Simulation summary

formula  theory  interfacial distance [Å]
Cu (001) on a Si-terminated La₂SiO₅ (010) substrate  r²SCAN+rVV10  1.71
CuPd(110) on CaF2(111) (fluorite structure)  r²SCAN+rVV10  2.35
Ru (0001) on a MgAl₂O₄ (001) substrate  r²SCAN+rVV10  2.36
Rh(001) on Bi2O3(010) (bismite structure)  r²SCAN+rVV10  1.45